* tetragonal La₂RhPd₃Sn₄ [P4̄m2]: r2SCAN ε2 at 3 eV excluding the intraband (Drude) term 9.3, ε2 at 5 eV excluding the intraband (Drude) term 7.4